Calculations on the (010) surface of TiVO4 in P21/c (ending in 2 O over TiV, from the bulk band edges) with r2SCAN+U yield an electron affinity of 6.05 eV.
With r2SCAN, we obtain for the (101̄) face of BaNbF₇ in P2₁/m, no. 11 (top layer F, then 2 F, from the bulk band edges) an electron affinity of 4.24 eV.
With HSE06, we obtain for the (101̄) face of cesium neodymium tetraphosphate in P2₁, no. 4 (top layer half a plane of O, then 2 O, half a plane of O and NdP, from the bulk band edges) (remark: 4f levels left out) an electron affinity of 1.90 eV.
Calculations on the (110) face of cobaltous fluoride in Fm3̄m, no. 225 (top layer CoF₂, then CoF₂, from the bulk band edges) with r2SCAN+U yield an electron affinity of 2.25 eV.
Calculations on the (0001) face of Rb₂LiGaF₆ in R3̄m, no. 166 (top layer half a plane of Li, then RbF₃, from the bulk band edges) with r2SCAN yield an electron affinity of -0.61 eV.
With HSE06, we obtain for the (010) face of VP₂O₇ in Fdd2, no. 43 (top layer O, then P, from the bulk band edges) an electron affinity of 5.02 eV.
With HSE06, we obtain for the (101̄) face of Mg₅CrS₆ in C2/m, no. 12 (top layer S, then Mg₅CrS₄, from the bulk band edges) an electron affinity of 2.26 eV.
Calculations on the (0001) face of CaMoF₆ in R3̄, no. 148 (top layer half a plane of Ca, then 3 F, from the bulk band edges) with r2SCAN+U yield an electron affinity of 5.79 eV.